DFT results

Q: What does r²SCAN give for a (10$\bar{1}$1) slab of Cr$_2$AlC [R3m, No. 160] (outermost layer Cr, subsurface Al)?
A: The E$_{vac}$ − E$_F$ is 4.33 eV.